First-principles data

Within r²SCAN+U, Co<sub>9</sub>Cu<sub>3</sub>O<sub>16</sub> (C222) is found to have an E<sub>f</sub> of -1.15 eV per atom. BiPt<sub>2</sub>Er<sub>5</sub> (I4/mcm) was studied in r²SCAN+rVV10, where its E<sub>f</sub> equals -1.06 eV per atom. Cu<sub>2</sub>BaGe (P6<sub>3</sub>/mmc) was studied in r²SCAN, where its E<sub>f</sub> equals -0.28 eV per atom. Within r²SCAN, Sn1 Tb2 Te1 (#141) is found to have an E<sub>f</sub> of -1.29 eV per atom.